First-principles data

compound  symmetry  theory  remark  E_form [eV atom⁻¹]
tetragonal AlTi4Si3  I4/mmm  SCAN  doubtful: it includes the strain energy of another functional's geometry  -0.51
orthorhombic Cu2CdAuCe4  Pmmm  PET-OMat-S (machine-learned potential)  -  -0.22
Al2SeS  P-6m2  r2SCAN+D3(BJ)  doubtful: it includes the strain energy of another functional's geometry  -0.93
NiCu2Zn  P4/mmm  PET-OMat-S (machine-learned potential)  -  -0.12